Computed values

NiAl (CsCl prototype), Σ5 (310)[001] symmetric tilt GB, Mo on Ni site, one solute per 0.78 nm² of GB, occupying the most loosely packed Ni site / r²SCAN (remark: not checked against measurements) / segregation energy relative to a substitutional site in bulk NiAl (negative = favorable segregation): -1.14 eV
substitutional Mn (for Al) at the NiAl/wurtzite-AlN (110)/(0001̄) coincidence interface, AlN N-terminated, one solute atom per 0.93 nm², with AlN strained 3.7% and -2.7% to fit a 8:11 surface-cell match at 12.4° rotation / r²SCAN (remark: not checked against measurements; an idealized interface, with no sites tried inside the AlN) / lowest segregation energy, referenced to a substitutional site in bulk NiAl (negative values favour segregation): -0.22 eV
Sn substituting for Ni at the coincidence interface of NiAl(110) with O-terminated α-quartz SiO2(0001), one solute atom per 1.74 nm², matched at 15:8 surface cells, rotated by 30°, SiO2 strained by 2.9% and 0.8% / r²SCAN (remark: not checked against measurements; an idealized interface, with no sites tried inside the SiO2; the partner has distorted) / lowest segregation energy, referenced to a substitutional site in bulk NiAl (negative values favour segregation): -4.43 eV
W substituting for Ni at the coincidence interface of NiAl(110) with Ru(0001), one solute atom per 0.93 nm², matched at 8:15 surface cells, rotated by 30°, Ru strained by -0.2% and -2.2% / GGA-PBEsol (remark: not checked against measurements; an idealized interface, with no sites tried inside the Ru) / lowest segregation energy, referenced to a substitutional site in bulk NiAl (negative values favour segregation): -0.93 eV
Ru-for-Al substitution at the CSL interface of NiAl(110) and WC-type TaN(0001) (Ta-terminated), one solute atom per 1.51 nm², with TaN strained 1.5% and -0.6% to fit a 13:20 surface-cell match at 16.1° rotation / GGA-PBEsol (remark: not checked against measurements; an idealized interface, with no sites tried inside the TaN) / lowest segregation energy, referenced to a substitutional site in bulk NiAl (negative values favour segregation): -1.55 eV